First-principles data

DFT-HSE06 predicts that ordered Ge₀.₄Si₀.₆ (I4̄m2) has a theoretical largest gap near E_F of 0.981 eV and a theoretical occupied-unoccupied gap of 0.981 eV.
HISS predicts that the (100) surface plane of K₂PtH₄ (P4₂/mnm) (d_slab = 8.3 Å) has an E_vac − E_VBM of 5.84 eV.